As substituting for Sn in cubic Ca2Sn in Fm-3m (1 in 8) was studied in TASK (remark: doubtful: the moment doesn't fit the electron count, so bands are partly filled on this k-mesh), where its cell spin magnetic moment equals 0.778 Bohr magnetons and its highest spin moment of any atom equals 0.015 Bohr magnetons.
Within HSE06, niobium replacing zirconium (Nb_Zr) (8-fold site) in Zr₅MnSb₃ in P6₃/mcm (1 of 20 replaced) is found to have a density of electronic states g(E) within roughly 0.4 eV on either side of the Fermi level of 0.494 states/eV per atom, a spin polarization near the Fermi level of -4.35 %, a cell spin magnetic moment of 14.3 Bohr magnetons and a highest spin moment of any atom of 4.242 Bohr magnetons.
Mercury replacing gallium (Hg_Ga) (site 4 of 5) in InGa₅As₃Sb₃ in P1 (1 of 20 replaced) was studied in MACE-MPA-0+D3(BJ) (machine-learned potential), where its energy of substitution equals 0.7 eV.
The (010) facet of MnFe₃Co in Imm2 (7.0 Å thick layer) was studied in PBEsol (remark: doubtful), where its mean nearest-neighbour distance equals 2.391 Å, its film thickness t from the outermost nuclear positions equals 5.411 Å and its shortest nearest-neighbor distance equals 2.353 Å.
Within HISS, a neutral Se-on-S antisite in Cs4SSe in R-3m (24-atom cell) is found to have a calculated maximum gap around the Fermi energy of 3.011 eV and a calculated E_LUMO − E_HOMO of 3.011 eV.
The (001) facet of LaSbO₄ in C2/c (8.2 Å thick layer) was studied in r2SCAN, where its E_surf equals 1.2 J m-2.
A substitutional palladium impurity (Pd_Ge) (site 2 of 2) in 4H-Ge (1 of 32 replaced) was studied in optB88-vdW (remark: doubtful: it includes the strain energy of another functional's geometry), where its energy of substitution equals 0.5 eV.
Lu₆PS₄ in Cmcm was studied in r²SCAN+rVV10, where its V/N equals 20 Å³ per atom.
The neutral zirconium self-interstitial (Zrᵢ) in Zr₂N₂O in I4/mmm (25-atom simulation cell) was studied in PBEsol (remark: doubtful: the moment doesn't fit the electron count, so bands are partly filled on this k-mesh), where its cell spin magnetic moment equals 1.777 Bohr magnetons and its highest spin moment of any atom equals 0.364 Bohr magnetons.
The (110) surface of Ti5Ru4Pd in P4/mmm (8.7 Å film) was studied in EV93, where its density of electronic states g(E) within roughly 0.2 eV on either side of the Fermi level equals 0.721 states/eV per atom.
Within r²SCAN+SOC, Ta₃TiMo₂Pt₂ in I4mm (remark: doubtful: it includes the strain energy of another functional's geometry) is found to have an E_mix (ref. Ti₂MoPt and Ta₂MoPt, both P4/mmm) of -14.64 meV per atom.
Within PBEsol, the (0001) facet of Ti₄Al₃ in P6₃/m (9.0 Å thick layer) is found to have an E_surf of 1.9 J m-2.